adsorbate-free Ru(0001), C atom (in C9H15Pt; bonded to H, 2 C and Pt, and to Ru of the surface; C-C 1.46 to 1.48 Å, C-Pt 2.41 Å, C-surface Ru 2.32 Å; one of 2 alike) of the adsorbed product of the step Pt(MeCp)Me3 → C9H15Pt* + H* (Pt(MeCp)Me3 dissociates at a C-H bond of the ring's methyl), coverage 0.99 per nm² by r²SCAN+rVV10 (remark: the product may have lower forms) => r(C-H) 1.08 Å, height above the topmost non-hydrogen atom of the adsorbate-free surface 2.2 Å
a-InGaZnO₄ with OH coverage of 6.9 nm⁻², C atom (in a molecule with no bond to the surface; bonded to 3 H and C; one of 2 alike) of intact adsorbed Ru(EtCp)2, coverage 0.86 per nm² by r²SCAN+rVV10 (remark: one small patch, and a learned potential made the glass; the surface is metastable, as it has a lower form) => r(C-H) 1.09 Å, bond length d(C-C) 1.52 Å, height above the topmost non-hydrogen atom of the adsorbate-free surface 1.1 Å
(2×1)-reconstructed Si(100) surface with each dimer atom capped by one H, C atom (in C6H10; bonded to 2 H and 2 C; one of 2 alike) of reacted 3-hexyne (inserted into a surface Si-Si bond), coverage 0.85 per nm² by r²SCAN+rVV10 (remark: other products may be lower) => r(C-H) 1.09 Å, shortest C-C bond distance 1.52 Å, maximum bond distance r_max(C–C) 1.53 Å, height above the topmost non-hydrogen atom of the adsorbate-free surface 2.9 Å
α-cristobalite SiO₂(101) surface with 4.9 single silanol groups per nm², C atom (in C9H17N2O3Zr; bonded to H, 2 C and Zr; one of 5 alike) of the adsorbed product of the step O-Zr(C5H5)(NMe2)2* + O3 → O-Zr(C5H5)(NMe2)(NMeCH2-OOOH)* (earlier: ZrCp(NMe2)3 binds at O-H and loses NMe2 as HNMe2), coverage 0.61 per nm² by r²SCAN+rVV10 (remark: the product may have lower forms) => r(C-H) 1.08 Å, bond length d(C-C) 1.41 Å, r(C-Zr) 2.54 Å, height above the topmost non-hydrogen atom of the adsorbate-free surface 3.7 Å